Relaxed structures from a DFT study of Na on Mg's site next to Na on Mg's site in MgO (Fm-3m)

They can include metastable forms and reference structures, such as a clean host or a free molecule. Learned potentials proposed many of the starting structures, and made any amorphous part.

A periodic cell (Mg78Na2O80, net moment 2 μB), relaxed in HSE06:
160
Lattice="4.2019 8.4039 -8.4039 8.4039 8.4039 4.2019 8.4039 -8.4039 4.2019" pbc="T T T"
Mg 4.19 6.316 -6.316
O 6.298 6.335 -6.292
Mg 6.303 8.414 -6.306
O 6.297 4.142 -4.262
O 8.405 2.094 -4.198
Mg 10.511 2.095 -4.198
Mg 4.189 4.193 -4.212
Mg 8.41 4.186 -4.218
O 10.501 4.199 -4.207
Mg 12.596 4.192 -4.195
O 4.201 6.299 -4.198
Mg 6.3 6.332 -4.211
O 8.385 6.288 -4.209
Mg 10.493 6.296 -4.198
O 12.601 6.296 -4.195
O 6.304 8.406 -4.202
Mg 8.398 8.405 -4.206
O 10.47 8.391 -4.214
Mg 12.538 8.405 -4.2
O 8.398 10.505 -4.201
Mg 10.479 10.51 -4.204
O 12.514 10.487 -4.18
O 10.496 12.613 -4.201
O 12.595 14.722 -4.203
Mg 14.704 12.715 -2.175
Mg 6.298 -0.022 -2.07
O 8.411 -0.001 -2.089
Mg 10.5 0.002 -2.113
O 12.606 0.003 -2.102
O 2.099 2.099 -2.102
Mg 4.191 2.089 -2.09
O 6.295 2.112 -2.072
Mg 8.409 2.095 -2.094
O 10.503 2.103 -2.108
Mg 12.606 2.101 -2.101
O 14.709 2.095 -2.1
O 4.201 4.206 -2.106
Mg 6.302 4.191 -2.07
O 8.389 4.195 -2.116
Mg 10.505 4.207 -2.106
O 12.595 4.188 -2.105
Mg 14.706 4.17 -2.078
O 14.708 6.179 -2.095
O 6.301 6.28 -2.122
Mg 8.401 6.293 -2.105
O 10.492 6.296 -2.108
Mg 12.615 6.309 -2.097
Mg 16.798 6.309 -2.097
Mg 6.313 8.412 -2.106
O 8.398 8.398 -2.107
Mg 10.478 8.4 -2.101
O 12.513 8.424 -2.12
Na 14.706 8.379 -2.078
Mg 8.398 10.513 -2.099
O 10.471 10.523 -2.085
Mg 12.536 10.507 -2.1
Mg 10.492 12.616 -2.112
O 12.595 12.617 -2.103
O 14.703 10.676 -1.931
O 10.506 -4.179 0.021
Mg 6.302 -2.106 0.004
O 8.418 -2.094 0.015
Mg 10.505 -2.09 -0.032
O 2.098 0.006 -0.001
Mg 4.201 0 0
O 6.304 -0.002 0.007
Mg 8.398 0.006 -0.007
O 10.511 -0.011 -0.029
Mg 12.616 0.012 -0.012
Mg 2.1 2.091 0.003
O 4.201 2.099 0.001
Mg 6.306 2.099 0.012
O 8.396 2.102 -0.012
Mg 10.508 2.123 -0.031
O 12.618 2.1 -0.013
Mg 14.706 2.104 0.008
Mg 4.213 4.189 0.013
O 6.305 4.201 0.003
Mg 8.41 4.197 0.004
O 10.503 4.216 -0.018
Mg 12.606 4.202 -0.001
O 14.707 4.19 0.017
Mg 16.802 4.207 -0.001
Mg 6.315 6.293 0.011
O 8.402 6.294 -0.006
Mg 10.505 6.302 -0.005
O 12.605 6.304 -0.003
Mg 14.704 6.31 -0.007
O 16.807 6.307 -0.002
Mg 18.907 6.305 -0.008
Mg 8.409 8.396 -0.002
O 10.495 8.404 0
Mg 12.613 8.397 -0.009
Mg 16.794 8.399 -0.01
O 18.913 8.406 0.004
Mg 10.493 10.497 0.005
O 12.593 10.503 0.009
O 14.703 8.397 0.122
Mg 14.702 10.431 0.107
Mg 10.509 0.074 1.994
O 10.508 2.108 1.979
O 4.206 -4.195 2.094
Mg 6.313 -4.195 2.097
O 8.421 -4.187 2.107
Mg 10.506 -4.231 2.11
Mg 4.211 -2.09 2.094
O 6.306 -2.098 2.106
Mg 8.396 -2.085 2.116
Mg 12.618 -2.092 2.111
O 4.198 0.002 2.099
Mg 6.295 0.006 2.097
O 8.401 0.007 2.097
O 12.617 0.002 2.092
Mg 4.203 2.1 2.102
O 6.298 2.099 2.096
Mg 8.416 2.106 2.111
Mg 12.598 2.108 2.109
O 14.716 2.101 2.101
O 4.212 4.187 2.102
Mg 6.304 4.2 2.109
O 8.404 4.198 2.103
Mg 10.506 4.195 2.108
O 12.605 4.201 2.104
Mg 14.705 4.203 2.106
O 16.809 4.211 2.107
O 6.311 6.295 2.1
Mg 8.409 6.298 2.102
O 10.504 6.315 2.084
Mg 12.605 6.303 2.102
O 14.708 6.289 2.118
Mg 16.8 6.308 2.097
O 18.906 6.304 2.097
O 8.408 8.404 2.1
Mg 10.505 8.401 2.093
O 12.593 8.405 2.114
O 10.51 -2.041 2.161
O 10.507 -0.171 4.031
O 8.407 -6.305 4.204
O 10.509 -4.234 4.19
O 12.616 -2.112 4.204
Mg 12.675 -0.002 4.201
O 14.74 -0.018 4.186
Na 10.505 2.126 4.179
O 12.697 2.081 4.221
Mg 14.732 2.105 4.202
O 16.812 2.107 4.208
Mg 8.412 4.196 4.197
Mg 12.595 4.196 4.198
O 14.719 4.209 4.209
Mg 16.809 4.212 4.206
O 10.503 4.326 4.196
Mg 10.504 6.335 4.179
O 12.615 6.317 4.206
Mg 10.507 -2.21 4.275
O 12.696 0.019 6.281
Mg 14.732 -0.005 6.305
Mg 12.672 2.1 6.301
O 14.741 2.115 6.315
Mg 16.812 2.1 6.307
Mg 16.805 0.001 8.402

A periodic cell (Mg78Na2O80, charge -1, net moment 1 μB), relaxed in HSE06:
160
Lattice="4.2019 8.4039 -8.4039 8.4039 8.4039 4.2019 8.4039 -8.4039 4.2019" pbc="T T T"
O 6.311 6.307 -6.294
Mg 8.414 6.31 -6.291
Mg 6.288 8.409 -6.311
O 8.417 8.402 -6.289
Mg 4.197 6.307 -6.233
O 8.375 2.129 -4.209
Mg 10.52 2.104 -4.205
O 2.101 4.19 -4.188
Mg 4.192 4.196 -4.188
O 6.296 4.207 -4.202
Mg 8.4 4.2 -4.203
O 10.49 4.219 -4.206
O 4.214 6.289 -4.163
Mg 6.303 6.309 -4.19
O 8.402 6.303 -4.199
Mg 10.503 6.301 -4.201
O 6.308 8.404 -4.185
Mg 8.395 8.404 -4.201
O 10.504 8.396 -4.199
Mg 12.605 8.392 -4.201
O 8.388 10.492 -4.2
Mg 10.482 10.474 -4.202
O 10.5 12.481 -4.202
Mg 12.532 12.498 -4.201
O 8.393 -0.001 -2.092
Mg 10.521 -0.015 -2.14
O 2.102 2.097 -2.101
Mg 4.201 2.097 -2.095
O 6.303 2.1 -2.103
Mg 8.411 2.093 -2.114
O 10.505 2.114 -2.09
Mg 12.601 2.086 -2.122
O 14.705 2.1 -2.099
O 4.202 4.196 -2.097
Mg 6.302 4.197 -2.102
O 8.403 4.2 -2.107
Mg 10.508 4.199 -2.105
O 12.602 4.215 -2.09
Mg 14.704 4.202 -2.101
O 6.306 6.302 -2.1
Mg 8.407 6.299 -2.105
O 10.509 6.304 -2.107
Mg 12.607 6.301 -2.102
O 14.693 6.303 -2.114
Mg 16.824 6.305 -2.083
O 8.405 8.403 -2.104
Mg 10.505 8.402 -2.097
O 12.607 8.401 -2.103
Mg 14.708 8.397 -2.1
Mg 8.404 10.51 -2.104
O 10.505 10.49 -2.092
Mg 12.597 10.494 -2.088
O 14.698 10.516 -2.114
Mg 16.81 10.503 -2.093
Mg 10.5 12.618 -2.109
O 12.601 12.595 -2.094
Mg 14.692 12.619 -2.09
O 12.611 -0.02 -1.995
Mg 6.317 -2.1 -0.005
O 8.396 -2.101 0.006
Mg 10.501 -2.098 0.019
O 2.225 0.004 0.002
Mg 4.233 0.022 0.001
O 6.309 0.001 0
Mg 8.411 -0.004 -0.009
O 10.494 0.011 0.027
Mg 12.598 0.005 0.02
Mg 2.086 2.09 0.002
O 4.216 2.113 0.001
Mg 6.307 2.106 -0.003
O 8.405 2.1 -0.003
Mg 10.506 2.097 -0.006
O 12.6 2.11 0.014
Mg 14.7 2.101 -0.001
Mg 4.205 4.202 0.003
O 6.306 4.192 -0.014
Mg 8.399 4.195 -0.014
O 10.502 4.205 0.002
Mg 12.602 4.196 -0.003
O 14.689 4.188 0.002
Mg 16.818 4.217 -0.002
Mg 6.302 6.306 -0.018
O 8.421 6.289 -0.036
Mg 10.511 6.308 -0.01
O 12.604 6.302 0
Mg 14.692 6.299 -0.004
O 16.687 6.292 -0.003
Na 18.896 6.304 -0.001
Mg 8.401 8.408 -0.018
O 10.518 8.402 -0.011
Mg 12.605 8.407 0.003
O 14.692 8.418 -0.008
Mg 16.805 8.388 -0.004
O 18.801 8.512 -0.003
Mg 10.498 10.502 0.003
O 12.606 10.506 0.002
Mg 14.705 10.507 0
O 6.324 6.298 1.995
Mg 8.399 6.308 2.032
O 8.409 8.384 1.995
Mg 6.311 -4.202 2.102
O 8.404 -4.188 2.09
Mg 10.5 -4.208 2.108
O 6.303 -2.1 2.102
Mg 8.404 -2.102 2.098
O 10.503 -2.1 2.107
Mg 12.605 -2.105 2.109
Mg 6.305 -0.002 2.099
O 8.401 -0.003 2.103
Mg 10.502 0 2.103
O 12.6 0.007 2.109
Mg 14.704 0.007 2.102
Mg 4.201 2.101 2.101
O 6.305 2.086 2.091
Mg 8.397 2.09 2.087
O 10.498 2.114 2.116
Mg 12.601 2.11 2.104
O 14.701 2.109 2.105
O 4.202 4.2 2.101
Mg 6.298 4.214 2.109
O 8.4 4.192 2.094
Mg 10.49 4.216 2.091
O 12.593 4.208 2.114
Mg 14.712 4.207 2.095
O 16.808 4.203 2.101
O 10.514 6.307 2.096
Mg 12.616 6.31 2.092
O 14.695 6.301 2.109
Mg 16.826 6.306 2.077
Mg 10.492 8.408 2.112
O 12.62 8.405 2.091
Mg 14.713 8.402 2.093
O 18.93 6.297 2.206
Na 8.402 -8.391 4.201
O 8.413 -6.182 4.201
Mg 8.408 -4.186 4.202
O 10.519 -4.19 4.202
O 8.402 -2.098 4.199
Mg 10.512 -2.104 4.205
O 12.601 -2.101 4.193
O 10.503 -0.003 4.199
Mg 12.611 -0.004 4.207
O 14.694 0.015 4.178
O 8.412 2.068 4.202
Mg 10.496 2.074 4.204
O 12.582 2.125 4.202
Mg 14.714 2.099 4.205
O 16.808 2.11 4.192
Mg 12.635 4.211 4.204
O 14.71 4.203 4.199
Mg 16.814 4.203 4.202
O 10.446 4.26 4.203
O 8.579 6.127 4.202
O 12.635 6.295 4.206
Mg 10.611 6.376 4.204
O 12.591 0.004 6.284
Mg 14.722 -0.014 6.338
O 14.703 2.117 6.286
Mg 16.804 2.085 6.322
O 12.594 4.21 6.29

A periodic cell (Mg78Na2O80, charge -2), relaxed in HSE06:
160
Lattice="4.2019 8.4039 -8.4039 8.4039 8.4039 4.2019 8.4039 -8.4039 4.2019" pbc="T T T"
Mg 4.185 6.318 -6.346
O 6.32 6.301 -6.285
Mg 8.401 6.306 -6.303
Mg 6.28 8.4 -6.324
O 8.418 8.403 -6.289
O 8.368 2.137 -4.203
Mg 10.517 2.107 -4.202
O 2.099 4.19 -4.188
Mg 4.194 4.208 -4.205
O 6.297 4.207 -4.2
Mg 8.397 4.204 -4.204
O 10.492 4.222 -4.202
O 4.21 6.292 -4.174
Mg 6.292 6.307 -4.205
O 8.404 6.304 -4.197
Mg 10.5 6.304 -4.202
O 6.311 8.404 -4.187
Mg 8.395 8.404 -4.204
O 10.506 8.399 -4.199
O 8.39 10.492 -4.202
Mg 10.5 10.49 -4.203
O 10.496 12.485 -4.202
Mg 12.592 12.6 -4.202
O 8.383 0.003 -2.087
Mg 10.518 -0.014 -2.145
O 2.102 2.101 -2.101
Mg 4.198 2.098 -2.095
O 6.299 2.102 -2.1
Mg 8.408 2.097 -2.11
O 10.501 2.121 -2.085
Mg 12.6 2.08 -2.122
O 14.708 2.103 -2.1
O 4.201 4.198 -2.099
Mg 6.301 4.199 -2.102
O 8.403 4.204 -2.102
Mg 10.507 4.201 -2.099
O 12.604 4.218 -2.09
Mg 14.705 4.203 -2.101
O 6.305 6.302 -2.103
Mg 8.405 6.3 -2.101
O 10.508 6.305 -2.105
Mg 12.605 6.303 -2.099
O 14.692 6.305 -2.115
Mg 16.83 6.308 -2.08
O 8.407 8.403 -2.105
Mg 10.506 8.404 -2.096
O 12.606 8.402 -2.104
Mg 14.708 8.402 -2.101
Mg 8.407 10.511 -2.106
O 10.505 10.49 -2.091
Mg 12.601 10.507 -2.1
O 14.703 10.503 -2.102
Mg 16.813 10.5 -2.093
Mg 10.509 12.627 -2.122
O 12.607 12.587 -2.085
Mg 14.701 12.611 -2.109
O 12.606 0.002 -1.987
Mg 6.305 -2.104 -0.005
O 8.389 -2.1 0.011
Mg 10.507 -2.096 0.01
O 2.222 0.008 0.002
Mg 4.217 0.004 0.002
O 6.303 0 0.002
Mg 8.408 -0.002 -0.007
O 10.489 0.012 0.027
Mg 12.597 -0.004 0.01
Mg 2.081 2.082 0.002
O 4.214 2.115 0.001
Mg 6.305 2.107 0.001
O 8.401 2.101 -0.002
Mg 10.506 2.097 -0.003
O 12.604 2.111 0.014
Mg 14.701 2.099 -0.005
Mg 4.206 4.205 0.005
O 6.304 4.193 -0.014
Mg 8.401 4.207 0.003
O 10.506 4.203 0.002
Mg 12.602 4.196 -0.001
O 14.693 4.189 -0.001
Mg 16.826 4.222 -0.002
Mg 6.31 6.308 -0.01
O 8.418 6.292 -0.027
Mg 10.499 6.306 0.007
O 12.604 6.304 -0.002
Mg 14.691 6.299 -0.002
O 16.686 6.296 -0.002
Na 18.929 6.324 0
Mg 8.4 8.4 -0.01
O 10.519 8.404 -0.011
Mg 12.602 8.408 0.005
O 14.689 8.417 -0.004
Mg 16.802 8.392 -0.002
Na 20.988 8.383 0
O 18.776 8.536 0
Mg 10.498 10.504 0.002
O 12.604 10.506 0.004
Mg 14.702 10.51 -0.001
O 6.302 6.302 1.988
O 8.406 8.406 1.988
O 4.204 -4.199 2.102
Mg 6.306 -4.203 2.1
O 8.403 -4.186 2.091
Mg 10.5 -4.208 2.106
O 6.301 -2.099 2.104
Mg 8.402 -2.101 2.096
O 10.5 -2.099 2.105
Mg 12.605 -2.104 2.103
Mg 6.302 0 2.099
O 8.399 -0.002 2.104
Mg 10.502 0.004 2.101
O 12.602 0.002 2.103
Mg 14.706 0.004 2.099
Mg 4.202 2.101 2.101
O 6.304 2.086 2.09
Mg 8.4 2.102 2.099
O 10.505 2.1 2.102
Mg 12.606 2.104 2.102
O 14.707 2.105 2.099
O 4.2 4.201 2.1
Mg 6.308 4.223 2.122
O 8.406 4.183 2.085
Mg 10.499 4.207 2.11
O 12.608 4.201 2.1
Mg 14.709 4.205 2.095
O 16.805 4.202 2.101
Mg 8.389 6.318 2.145
O 10.524 6.3 2.087
Mg 12.604 6.306 2.105
O 14.693 6.301 2.111
Mg 16.828 6.308 2.077
Mg 10.483 8.399 2.125
O 12.618 8.406 2.092
Mg 14.707 8.402 2.097
O 18.905 6.302 2.214
O 8.411 -6.181 4.202
Mg 8.407 -4.186 4.203
O 10.517 -4.188 4.202
O 8.401 -2.095 4.199
Mg 10.512 -2.101 4.204
O 12.597 -2.1 4.187
Mg 8.407 0 4.202
O 10.504 -0.001 4.197
Mg 12.615 -0.003 4.206
O 14.698 0.012 4.174
O 8.415 2.081 4.202
Mg 10.51 2.1 4.204
O 12.611 2.097 4.2
Mg 14.713 2.095 4.205
O 16.808 2.113 4.188
O 10.539 4.167 4.203
Mg 12.609 4.197 4.203
O 14.707 4.201 4.198
Mg 16.813 4.204 4.2
O 8.535 6.171 4.203
Mg 10.51 6.316 4.204
O 12.622 6.291 4.206
O 12.587 0.003 6.285
Mg 14.722 -0.015 6.346
O 14.704 2.121 6.287
Mg 16.802 2.08 6.324

A periodic cell (Mg78Na2O80, net moment 2 μB), relaxed in DD-r2SCAN (33.3% exact exchange):
160
Lattice="4.1658 8.3316 -8.3316 8.3316 8.3316 4.1658 8.3316 -8.3316 4.1658" pbc="T T T"
Mg 4.152 6.262 -6.258
O 6.244 6.284 -6.238
Mg 6.248 8.341 -6.249
Mg 8.332 10.413 -6.247
O 8.327 2.076 -4.168
Mg 10.422 2.078 -4.16
O 6.243 4.112 -4.22
Mg 4.163 4.158 -4.174
Mg 8.328 4.152 -4.178
O 10.41 4.163 -4.171
Mg 12.488 4.154 -4.159
O 4.165 6.246 -4.162
O 8.315 6.236 -4.171
Mg 10.401 6.24 -4.162
O 12.498 6.249 -4.159
Mg 6.245 6.261 -4.167
O 6.248 8.332 -4.163
Mg 8.323 8.33 -4.169
O 10.376 8.319 -4.177
Mg 12.409 8.336 -4.16
O 8.324 10.414 -4.165
Mg 10.385 10.421 -4.17
O 10.405 12.504 -4.164
O 12.487 14.594 -4.165
O 12.409 10.395 -4.142
Mg 6.244 -0.021 -2.05
O 8.337 0 -2.072
Mg 10.41 0 -2.094
O 12.497 0.003 -2.084
O 2.082 2.083 -2.085
Mg 4.154 2.075 -2.07
Mg 8.336 2.078 -2.075
O 10.412 2.085 -2.091
Mg 12.497 2.082 -2.083
O 14.582 2.076 -2.081
Mg 14.58 4.132 -2.061
O 4.165 4.169 -2.085
Mg 6.247 4.162 -2.067
O 8.319 4.16 -2.095
Mg 10.413 4.171 -2.088
O 12.487 4.153 -2.087
O 14.581 6.127 -2.081
O 6.245 6.235 -2.095
Mg 8.328 6.24 -2.085
O 10.403 6.242 -2.09
Mg 12.507 6.255 -2.079
Mg 16.654 6.255 -2.079
Mg 6.259 8.335 -2.088
O 8.326 8.326 -2.087
Mg 10.386 8.326 -2.08
O 12.409 8.353 -2.104
Mg 8.324 10.421 -2.082
O 10.377 10.43 -2.07
Mg 12.407 10.413 -2.085
Mg 10.401 12.508 -2.089
O 12.494 12.501 -2.086
Mg 14.577 12.62 -2.144
O 6.242 2.093 -2.05
Na 14.579 8.29 -2.042
O 14.578 10.552 -1.946
O 10.417 -4.152 0.013
Mg 6.249 -2.088 0.006
O 8.343 -2.077 0.013
Mg 10.415 -2.079 -0.015
O 2.08 0.007 -0.001
Mg 4.165 0.001 0.002
O 6.25 -0.002 0.009
Mg 8.325 0.005 -0.007
O 10.42 -0.01 -0.032
Mg 12.508 0.008 -0.012
Mg 2.082 2.074 0.002
O 4.165 2.08 0.002
Mg 6.252 2.083 0.012
O 8.324 2.083 -0.01
Mg 10.418 2.104 -0.032
O 12.508 2.081 -0.012
Mg 14.578 2.084 0.009
Mg 4.178 4.152 0.01
O 6.25 4.167 0.003
Mg 8.336 4.162 0.003
O 10.413 4.179 -0.016
Mg 12.497 4.165 -0.001
O 14.579 4.154 0.016
Mg 16.656 4.171 0
Mg 6.261 6.238 0.008
O 8.332 6.241 -0.004
Mg 10.415 6.248 -0.004
O 12.497 6.251 -0.003
Mg 14.578 6.254 -0.004
O 16.661 6.253 -0.002
Mg 18.744 6.25 -0.006
Mg 8.338 8.325 0
O 10.406 8.333 0.001
Mg 12.505 8.326 -0.008
Mg 16.65 8.328 -0.009
O 18.749 8.334 0.005
Mg 10.403 10.411 0.006
O 12.493 10.411 0.001
O 14.577 8.33 0.121
Mg 14.575 10.353 0.121
Mg 10.418 0.062 1.963
O 10.417 2.085 1.963
Mg 6.261 -4.157 2.08
O 8.346 -4.153 2.089
Mg 10.417 -4.178 2.086
Mg 4.174 -2.071 2.078
O 6.252 -2.08 2.089
Mg 8.334 -2.069 2.097
Mg 12.499 -2.075 2.093
O 10.419 -2.029 2.138
O 4.162 0.002 2.082
Mg 6.24 0.005 2.078
O 8.335 0.007 2.086
O 12.501 0.003 2.082
O 6.244 2.081 2.079
Mg 8.344 2.087 2.093
Mg 12.489 2.088 2.092
O 14.587 2.082 2.083
O 4.175 4.152 2.084
Mg 6.25 4.164 2.09
O 8.332 4.162 2.086
Mg 10.416 4.161 2.088
O 12.496 4.164 2.087
Mg 14.578 4.167 2.088
O 16.662 4.174 2.088
O 6.257 6.242 2.082
Mg 8.337 6.243 2.084
Mg 12.497 6.249 2.085
O 14.58 6.236 2.1
O 18.743 6.248 2.081
O 10.415 6.26 2.068
Mg 16.657 6.253 2.081
O 8.338 8.332 2.083
Mg 10.415 8.33 2.075
O 12.486 8.334 2.096
O 10.416 -0.137 4.03
Na 10.414 2.124 4.126
Mg 10.414 6.282 4.145
Mg 8.33 -8.33 4.166
O 8.334 -6.251 4.168
O 10.418 -4.201 4.156
Mg 10.416 -2.205 4.228
O 12.5 -2.086 4.17
Mg 12.586 0.002 4.169
O 14.616 -0.015 4.153
O 12.585 2.061 4.187
Mg 14.608 2.089 4.164
O 16.668 2.088 4.171
Mg 8.34 4.16 4.163
Mg 12.487 4.16 4.163
O 14.59 4.172 4.174
Mg 16.665 4.175 4.169
O 10.413 4.288 4.165
O 12.507 6.262 4.171
O 12.584 0.02 6.226
Mg 12.584 2.079 6.244
O 12.495 4.166 6.243
Mg 14.608 -0.007 6.254
O 14.617 2.095 6.261
Mg 16.671 2.084 6.253

A periodic cell (Mg78Na2O80, charge -1, net moment 1 μB), relaxed in DD-r2SCAN (33.3% exact exchange):
160
Lattice="4.1658 8.3316 -8.3316 8.3316 8.3316 4.1658 8.3316 -8.3316 4.1658" pbc="T T T"
Mg 6.233 8.336 -6.258
Mg 4.156 6.257 -6.16
O 6.251 6.252 -6.246
Mg 8.343 6.254 -6.237
O 8.344 8.328 -6.236
O 8.305 2.109 -4.171
Mg 10.429 2.084 -4.168
O 2.084 4.154 -4.152
Mg 4.157 4.158 -4.152
O 6.241 4.172 -4.167
Mg 8.328 4.163 -4.168
O 10.401 4.183 -4.169
O 8.329 6.248 -4.164
Mg 10.413 6.247 -4.165
Mg 6.25 6.254 -4.153
O 6.254 8.33 -4.151
Mg 8.323 8.331 -4.165
O 10.413 8.323 -4.163
O 8.317 10.402 -4.165
Mg 10.392 10.383 -4.166
O 10.414 12.377 -4.166
Mg 12.433 12.378 -4.165
O 4.177 6.235 -4.125
O 8.321 -0.001 -2.073
Mg 10.43 -0.015 -2.122
O 2.084 2.079 -2.082
Mg 4.165 2.079 -2.077
O 6.249 2.082 -2.084
Mg 8.339 2.075 -2.096
O 10.415 2.095 -2.071
Mg 12.492 2.068 -2.102
O 14.579 2.082 -2.081
O 4.166 4.16 -2.078
Mg 6.248 4.161 -2.084
O 8.331 4.164 -2.089
Mg 10.418 4.162 -2.086
O 12.494 4.179 -2.071
Mg 14.578 4.166 -2.082
O 6.251 6.247 -2.083
Mg 8.335 6.244 -2.089
O 10.418 6.249 -2.088
Mg 12.499 6.247 -2.084
O 14.567 6.249 -2.095
Mg 16.68 6.252 -2.064
O 8.333 8.331 -2.088
Mg 10.415 8.329 -2.08
O 12.498 8.328 -2.084
Mg 14.582 8.326 -2.082
Mg 8.332 10.42 -2.086
O 10.415 10.4 -2.074
Mg 12.49 10.402 -2.07
O 14.572 10.424 -2.093
Mg 16.667 10.411 -2.075
Mg 10.41 12.51 -2.092
O 12.493 12.493 -2.081
Mg 14.568 12.508 -2.081
O 12.502 -0.021 -1.979
Mg 6.262 -2.084 -0.005
O 8.324 -2.083 0.007
Mg 10.408 -2.08 0.021
O 2.203 0 0.002
Mg 4.198 0.021 0.001
O 6.255 0.001 0
Mg 8.339 -0.004 -0.009
O 10.405 0.01 0.026
Mg 12.49 0.007 0.022
Mg 2.068 2.073 0.002
O 4.179 2.094 0.002
Mg 6.253 2.087 -0.002
O 8.333 2.083 -0.001
Mg 10.416 2.079 -0.004
O 12.492 2.091 0.014
Mg 14.574 2.083 -0.001
Mg 4.169 4.166 0.004
O 6.253 4.157 -0.012
Mg 8.328 4.158 -0.014
O 10.411 4.169 0.004
Mg 12.493 4.16 -0.001
O 14.564 4.152 0.002
Mg 16.672 4.18 -0.002
O 8.348 6.235 -0.038
O 12.494 6.248 0.001
Mg 14.565 6.245 -0.004
O 16.544 6.238 -0.003
Na 18.72 6.248 0
Mg 6.245 6.253 -0.019
Mg 10.421 6.253 -0.01
Mg 8.328 8.338 -0.019
O 10.427 8.329 -0.01
Mg 12.497 8.335 0.003
O 14.565 8.344 -0.006
Mg 16.662 8.316 -0.003
O 18.645 8.433 -0.002
Mg 10.408 10.412 0.004
O 12.497 10.416 0.002
Mg 14.58 10.417 -0.001
O 6.271 6.243 1.98
Mg 8.323 6.257 1.996
O 8.337 8.31 1.98
Mg 6.255 -4.167 2.083
O 8.332 -4.152 2.073
Mg 10.41 -4.172 2.091
O 6.249 -2.082 2.085
Mg 8.331 -2.084 2.081
O 10.412 -2.082 2.09
Mg 12.496 -2.087 2.092
Mg 6.251 -0.003 2.081
O 8.33 -0.003 2.085
Mg 10.412 0.001 2.087
O 12.492 0.006 2.091
Mg 14.578 0.006 2.084
Mg 4.165 2.083 2.083
O 6.252 2.068 2.074
Mg 8.326 2.071 2.07
O 10.408 2.094 2.096
Mg 12.494 2.09 2.086
O 14.576 2.089 2.086
O 4.166 4.164 2.083
Mg 6.245 4.179 2.093
O 8.328 4.162 2.083
Mg 10.402 4.178 2.083
O 12.486 4.172 2.094
Mg 14.584 4.17 2.079
O 16.664 4.166 2.083
O 14.57 6.247 2.091
O 10.418 6.252 2.084
Mg 12.509 6.255 2.075
Mg 16.681 6.252 2.061
Mg 10.4 8.335 2.095
O 12.51 8.331 2.075
Mg 14.587 8.329 2.076
O 18.768 6.243 2.186
O 14.57 0.012 4.143
Na 8.331 -8.306 4.166
O 8.341 -6.129 4.165
O 10.428 -4.154 4.167
Mg 8.335 -4.149 4.166
O 8.33 -2.079 4.163
Mg 10.422 -2.085 4.17
O 12.493 -2.083 4.158
Mg 8.333 -0.011 4.167
O 10.414 -0.001 4.164
Mg 12.503 -0.002 4.171
O 8.339 2.047 4.166
Mg 10.412 2.069 4.169
O 12.481 2.1 4.166
Mg 14.585 2.081 4.17
O 16.664 2.091 4.156
O 10.36 4.219 4.167
Mg 12.514 4.169 4.168
O 14.582 4.166 4.163
Mg 16.668 4.166 4.166
O 8.478 6.101 4.167
O 12.53 6.241 4.17
Mg 10.533 6.313 4.168
O 12.484 0.003 6.232
O 14.578 2.098 6.233
O 12.488 4.174 6.239
Mg 14.596 -0.014 6.285
Mg 16.659 2.067 6.268
